Simulation summary

The point defect H$_{i}$ in Ba1 Bi1 F1 Mg1 (space group P4/nmm) (at the chemical potential limit most favorable to the defect) was studied in r2SCAN+rVV10 with HSE06 band edges (remark: further charges may be stable), where its formation energy with Fermi level at valence band top (charge +1) equals 1.40 eV and its formation energy with Fermi level at valence band top (charge -1) equals 2.22 eV.
Within r2SCAN with HSE06 band edges, Br on O's site in TbBi2O4Br (space group P4/mmm) (in the growth that favours it most) is found to have a formation energy with Fermi level at valence band top (charge +1) of 0.94 eV and a formation energy with Fermi level at valence band top (charge 0) of 3.20 eV.
Within r2SCAN+rVV10 with HSE06 band edges, the point defect S$_{O}$ in C$_{17}$H$_{17}$O$_5$P (space group P2$_1$) (Wyckoff position 2a at (-0.01, 0.3, 0.86), chemical potentials set by the host's decomposition phases) is found to have a formation energy with Fermi level at valence band top (charge 0) of 0.01 eV.
The point defect Li$_{La}$ in La5 Li5 N12 Si4 (space group P-4b2) (2d (0, 0.5, 0.5), growth limit minimizing the defect's ΔH$_f$) was studied in r2SCAN with HSE06 band edges (remark: further charges may be stable), where its formation energy with Fermi level at valence band top (charge +2) equals 2.93 eV, its formation energy with Fermi level at valence band top (charge +1) equals 3.57 eV, its formation energy with Fermi level at valence band top (charge -1) equals 4.79 eV and its formation energy with Fermi level at valence band top (charge -2) equals 5.83 eV.
Within r2SCAN with HSE06 band edges, Sb on Sn's site in Cu2ZnSnSe3S (space group P1) (in the growth that favours it most) is found to have a formation energy with Fermi level at valence band top (charge +1) of 0.31 eV, a formation energy with Fermi level at valence band top (charge 0) of 0.86 eV and a formation energy with Fermi level at valence band top (charge -1) of 1.80 eV.
Cu on Ba's site in BaCuSeF (space group P4/nmm) (in the growth that favours it most) was studied in r2SCAN with HSE06 band edges, where its formation energy with Fermi level at valence band top (charge 0) equals 2.74 eV, its formation energy with Fermi level at valence band top (charge -1) equals 2.84 eV, its formation energy with Fermi level at valence band top (charge -2) equals 4.37 eV and its formation energy with Fermi level at valence band top (charge -3) equals 6.00 eV.
The point defect Si$_{Sb}$ in Ga1 Mg2 N4 Sb1 (space group Pmn2$_1$) (at the chemical potentials of the host's decomposition phases) was studied in r2SCAN with HSE06 band edges (remark: further charges may be stable), where its formation energy with Fermi level at valence band top (charge +1) equals 2.07 eV, its formation energy with Fermi level at valence band top (charge 0) equals 1.93 eV and its formation energy with Fermi level at valence band top (charge -1) equals 3.07 eV.
The point defect P$_{Si}$ in Ba3 Ca2 N6 Si2 (space group C2/c) (at the chemical potential limit most favorable to the defect) was studied in r2SCAN with HSE06 band edges (remark: further charges may be stable), where its formation energy with Fermi level at valence band top (charge +1) equals -1.64 eV and its formation energy with Fermi level at valence band top (charge -1) equals 3.92 eV.
Within r2SCAN+rVV10 with HSE06 band edges, the point defect Sb$_{S}$ in 2H-WS$_2$ (at the chemical potential limit most favorable to the defect) is found to have a formation energy with Fermi level at valence band top (charge 0) of 1.68 eV and a formation energy with Fermi level at valence band top (charge -1) of 1.77 eV.
The point defect Se$_{Br}$ in B1 Ba2 Br1 O3 (space group P-3m1) (at the chemical potential limit most favorable to the defect) was studied in r2SCAN with HSE06 band edges (remark: further charges may be stable), where its formation energy with Fermi level at valence band top (charge 0) equals 0.85 eV and its formation energy with Fermi level at valence band top (charge -1) equals 2.24 eV.
Within r2SCAN with HSE06 band edges, the point defect Li$_{Ca}$ in Ca2 N2 Zn1 (space group I4/mmm) (at the chemical potential limit most favorable to the defect) is found to have a formation energy with Fermi level at valence band top (charge +1) of 2.67 eV, a formation energy with Fermi level at valence band top (charge 0) of 2.38 eV and a formation energy with Fermi level at valence band top (charge -1) of 2.45 eV.
The point defect W$_{i}$ in 4H-SiC (at the chemical potential limit most favorable to the defect) was studied in r2SCAN with HSE06 band edges, where its formation energy with Fermi level at valence band top (charge -1) equals 13.77 eV and its formation energy with Fermi level at valence band top (charge -2) equals 17.02 eV.